Task: estimate the HSE06 result for a Si vacancy in alpha-quartz SiO2 in No. 154 (μ_tot(q = -2) = 0 μB, μ_tot(q = -3) = 1 μB) (remark: a lower electronic state was found; an unsure charge correction; one vibration describes it poorly; such barriers missed their lab check, and real ones can be far lower).
Answer: classical electron-capture energy barrier from the crossing of the configuration-coordinate curves, initial charge -2 0.25 eV

Task: estimate the DD-r2SCAN result for Si on the Zr site in monoclinic ZrO2 in No. 14 (spin state with total moment 1 μB for defect charge +1 and 0 μB for defect charge 0, metastable form of the defect at charge 0) (remark: it has rearranged away from the named sites; the carrier changes its orbital on the way; such barriers missed their lab check, and real ones can be far lower).
Answer: classical electron-capture energy barrier from the crossing of the configuration-coordinate curves, initial charge +1 1.73 eV and Marcus activation energy for electron capture by the defect in charge state +1 1.61 eV

Q: What does HSE06 give for interstitial Ru in wurtzite GaN in P63mc (net spin 0 μB at charge +2 and 1 μB at charge +1) (remark: one charge is never the lowest (negative U); such barriers missed their lab check, and real ones can be far lower)?
A: The hole capture barrier Eb (classical, CCD, initial charge state q = +1) is 0.83 eV.

Task: estimate the r²SCAN result for a Si vacancy in beta-Si3N4 (μ_tot(q = -1) = 1 μB, μ_tot(q = -2) = 0 μB) (remark: from an extrapolated curve; such barriers missed their lab check, and real ones can be far lower).
Answer: classical electron-capture energy barrier from the crossing of the configuration-coordinate curves, initial charge -1 2.22 eV and Marcus-theory energy barrier to hole capture, initial charge -2 0.08 eV

Q: What does HISS give for Re on Si's site in diamond cubic Si in Fd-3m (net spin 1 μB at charge 0 and 0 μB at charge -1) (remark: such barriers missed their lab check, and real ones can be far lower)?
A: The classical electron-capture energy barrier from the crossing of the configuration-coordinate curves, initial charge 0 is 1.45 eV, the Marcus activation energy for electron capture by the defect in charge state 0 is 1.46 eV and the Marcus-theory energy barrier to hole capture, initial charge -1 is 1.98 eV.

Task: estimate the r²SCAN result for Ir on the Al site in alpha-Al2O3 in No. 167 (μ_tot(q = 0) = 0 μB, μ_tot(q = -1) = 1 μB) (remark: the carrier changes its orbital on the way; from an extrapolated curve; such barriers missed their lab check, and real ones can be far lower).
Answer: classical electron-capture energy barrier from the crossing of the configuration-coordinate curves, initial charge 0 0.01 eV

Q: What does HISS give for the vacancy-H pair (V_Ga–H_i) in ZnGaInO4 in No. 10 (no cation disorder, net spin moment per supercell 1 μB in charge state -1 and 0 μB in charge state -2) (remark: one charge is never the lowest (negative U); from an extrapolated curve; such barriers missed their lab check, and real ones can be far lower)?
A: The hole capture barrier Eb (classical, CCD, initial charge state q = -2) is 0.17 eV.

Q: What does r²SCAN give for C on the O site in monoclinic HfO2 in No. 14 (4-fold Hf-coordinated O site, mean distance 2.20 Å, total magnetic moment 1 μB for q = -1 and 0 μB for q = -2) (remark: one charge is never the lowest (negative U); the host also self-traps holes; from an extrapolated curve; such barriers missed their lab check, and real ones can be far lower)?
A: The hole capture barrier Eb (classical, CCD, initial charge state q = -2) is 0.61 eV.

Q: What does HSE06 give for N on the O site in β-Ga2O3 in No. 12 (3-fold Ga-coordinated O site, mean distance 1.87 Å, total magnetic moment 0 μB for q = +1 and 1 μB for q = 0) (remark: a lower electronic state was found; the host also self-traps holes; such barriers missed their lab check, and real ones can be far lower)?
A: The hole capture barrier Eb (classical, CCD, initial charge state q = 0) is 0.16 eV.

Q: What does r²SCAN give for a Si vacancy in zinc-blende Si0.5Ge0.5 (atomically ordered alloy, net magnetization 1 μB/cell (q = +1), 0 μB/cell (q = 0)) (remark: the spin is unsure; such barriers missed their lab check, and real ones can be far lower)?
A: The hole capture barrier Eb (classical, CCD, initial charge state q = 0) is 0.03 eV.

Task: estimate the r²SCAN result for a Hf vacancy in HfSiO4 in No. 141 (μ_tot(q = +1) = 1 μB, μ_tot(q = 0) = 0 μB) (remark: from an extrapolated curve; such barriers missed their lab check, and real ones can be far lower).
Answer: hole capture barrier Eb (classical, CCD, initial charge state q = 0) 0.09 eV and Marcus-theory energy barrier to hole capture, initial charge 0 0.14 eV

Task: estimate the HSE06 result for S on the O site in c-In2O3 (μ_tot(q = +6) = 0 μB, μ_tot(q = +5) = 1 μB) (remark: it has rearranged away from the named sites; the same atoms are lower as another defect; a lower electronic state was found; one charge is never the lowest (negative U); an unsure charge correction; one vibration describes it poorly; the host also self-traps holes; such barriers missed their lab check, and real ones can be far lower).
Answer: hole capture barrier Eb (classical, CCD, initial charge state q = +5) 0.58 eV

Q: What does HISS give for a H interstitial defect in A-type La2O3 (spin state with total moment 1 μB for defect charge 0 and 0 μB for defect charge -1, metastable form of the defect at charge 0) (remark: one charge is never the lowest (negative U); such barriers missed their lab check, and real ones can be far lower)?
A: The classical electron-capture energy barrier from the crossing of the configuration-coordinate curves, initial charge 0 is 0.88 eV and the Marcus activation energy for electron capture by the defect in charge state 0 is 1.00 eV.

Q: What does HSE06 give for a Ta interstitial defect in 4H-SiC in No. 186 (μ_tot(q = +3) = 0 μB, μ_tot(q = +2) = 1 μB) (remark: from an extrapolated curve; such barriers missed their lab check, and real ones can be far lower)?
A: The classical electron-capture energy barrier from the crossing of the configuration-coordinate curves, initial charge +3 is 1.54 eV.

Q: What does HSE06 give for O on the P site in zinc-blende GaP (μ_tot(q = 0) = 1 μB, μ_tot(q = -1) = 0 μB) (remark: one vibration describes it poorly; from an extrapolated curve; such barriers missed their lab check, and real ones can be far lower)?
A: The hole capture barrier Eb (classical, CCD, initial charge state q = -1) is 0.14 eV.